Compound & System & Method & Remark & Result \\
\hline
hydroxylated α-Al$_{2}$O$_{3}$(0001) surface with 15.3 bridging OH groups per nm² & surface O atom (bonded to 2 Al, and to Hf of the adsorbate; level with the adsorbate-free surface's top heavy atom; one of 3 alike) beside the adsorbed product of the step O-H* + (O)2Hf(NEtMe)2* → (O)3Hf(NEtMe)* + HNEtMe (earlier: Hf(NEtMe)4 binds at O-H and loses NEtMe as HNEtMe, then the grafted group loses NEtMe as HNEtMe to another O-H), coverage = 0.73/nm2 & PBEsol ΔSCF on r2SCAN+rVV10 geometries & its lab check passed, but had no case like this; the product may have lower forms & O 1s BE (vs. E$_{vac}$ of the adsorbate-free surface, one-point calibration to experiment) 534.33 eV; ΔE$_{B}$(O 1s) relative to the substrate line -0.01 eV \\
pair of neutral S and Sr atoms in vacuum & lowest-energy electronic solution found, vs. two non-interacting atoms & scalar-relativistic Hartree-Fock & not checked against measurements & interaction potential at an internuclear distance of 1.1 Å 85.62 eV; interaction potential at an internuclear distance of 1.2 Å 57.61 eV; interaction potential at an internuclear distance of 1.3 Å 39.24 eV; interaction potential at an internuclear distance of 1.4 Å 26.96 eV; interaction potential at an internuclear distance of 1.5 Å 18.65 eV; interaction potential at an internuclear distance of 1.6 Å 12.88 eV \\
amorphous InGaZnO4 with 6.9 OH per nm² & Cl atom (bonded to In, and to In of the surface) of intact adsorbed InCl3, coverage 0.86 per nm² & r2SCAN on r2SCAN+rVV10 geometries & one small patch, and a learned potential made the glass; the surface is metastable, as it has a lower form; partly dissociated, with a bond stretched by over 18%; a bond of the surface opens & ground-state partial charge on Cl from Bader analysis -0.64 e; Q$_{Bader}$ of Cl (final state, incl. core-hole charge) 0.04 e; number of electrons gained by the adsorbate on core-hole formation from Bader analysis, which overestimates the charge transfer 0.25 \\
Si$_{3}$Ge (P-4m2) doped with 2.5×10²⁰ cm⁻³ phosphorus (0.694% of the Si sites) & ordered alloy, periodic array of neutral dopants, site beside 4 Si, at the undoped r2SCAN lattice, site symmetry -42m, no spin-orbit coupling & DFT-r2SCAN & not checked against measurements; another form is close in energy, and other methods may prefer it & VBM shift upon doping, with host-core alignment -0.014 eV; Bloch character retained by the valence band edge 98 %; P share of the VB edge 0.3 %; shift of the conduction band minimum on doping, referenced to the host atomic cores -0.016 eV; spectral weight retained by the conduction band edge 100 %; P share of the CB edge 0.4 % \\
gas-phase ion-pair formation e⁻ + RhMeCl → RhMe⁺ + Cl⁻ + e⁻ & - & PBE0-D3(BJ)//ωB97X-D3(BJ) & not checked against measurements & thermodynamic energy threshold E$_{thr}$ at 0 K 7.69 eV \\
amorphous phase of In-Ga-Zn-O with 3:1:1 cation stoichiometry & O atom (neighbours Ga at 1.88 Å (which has 4 O), Zn at 2.17 Å (4 O), In at 2.20 Å (6 O), In at 2.23 Å (5 O); 2.69 Å from the defect) at an O vacancy (charge +2; the missing O was bonded to 3 In and 1 Ga; nearest metals Ga at 2.1 Å, In at 2.5 Å, In at 2.5 Å, In at 2.7 Å and In at 3.3 Å) & HSE06 ΔSCF on r2SCAN geometries & not checked against measurements; a learned potential made the glass; without the cell's charged background, about 0.2 eV higher per unit of positive charge & O 1s XPS binding energy shift vs. the mean over O atoms in the defect-free film 0.58 eV \\
a 5-atom Ir cluster on bare β-Si3N4(0001) & unreacted with the surface & rev-vdW-DF2 & the same calculation in r2SCAN+rVV10 missed its lab check; the surface is metastable, as it has a lower form; the flat form isn't level & energy of the heaped or upright form less the flat-lying form 0.14 eV \\
HNEt2 adsorbed on bare monoclinic ZrO2(-111) & adsorbed without dissociation, 0.75/nm² & HSE06-D3//r2SCAN+rVV10 & - & adsorption energy, negative when adsorption is favourable -1.61 eV \\
H-elimination step cyclo[CCH$_{2}$CH$_{2}$CCHCH$_{2}$CH$_{2}$CH]* → cyclo[CCCH$_{2}$CH$_{2}$CCHCH$_{2}$CH$_{2}$]* + H* on an Ir(211) slab & - & harmonic transition-state theory on r2SCAN+rVV10//rev-vdW-DF2 & the same calculation in rev-vdW-DF2 missed its lab check on barriers & log10 of the rate constant of the forward reaction in s⁻¹ at 200 °C 13.0; log10 of the rate constant of the forward reaction in s⁻¹ at 300 °C 13.1; log10 of the rate constant of the forward reaction in s⁻¹ at 400 °C 13.1; lg(k$_{rev}$/s⁻¹) at 300 °C, site-normalised, unit coverages 2.9 \\
O_i in a-In-Ga-Zn-O (In:Ga:Zn = 4:1:1) & site with a peroxide configuration at q = 0, O–Zn = 2.01 Å and O–In = 2.21, 2.65 Å on one O, O–In = 2.20, 2.26 Å on the other & DFT-HSE06 & a learned potential made the glass; not checked against measurements, and a related check on crystals missed; a single hole may be bound too weakly; one site in one model; includes a lasting rearrangement of the glass & effective two-electron correlation energy (U_eff) -0.99 eV \\
gas-phase dissociative ionization e⁻ + SiEtF2 → SiF2 + C2H5⁺ + 2 e⁻ & - & B2GP-PLYP-D3(BJ)//ωB97X-D3(BJ) & not checked against measurements & thermodynamic energy threshold E$_{thr}$ at 0 K 9.72 eV \\
reaction Ru(Me-amd)* + O* → Ru* + CH3NC(CH3)(O)NCH3* on Ru(10-11) & Me-amd: N,N'-dimethylacetamidinate & harmonic transition-state theory on rev-vdW-DF2 & this method missed its lab check on barriers & log₁₀(k$_{1}$/s⁻¹), forward step, per site with θ = 1 for each adsorbed reactant, T = 200 °C -11.0; log₁₀(k$_{1}$/s⁻¹), forward step, per site with θ = 1 for each adsorbed reactant, T = 300 °C -6.7; log₁₀(k$_{1}$/s⁻¹), forward step, per site with θ = 1 for each adsorbed reactant, T = 400 °C -3.8; lg(k$_{rev}$/s⁻¹) at 300 °C, site-normalised, unit coverages 1.9 \\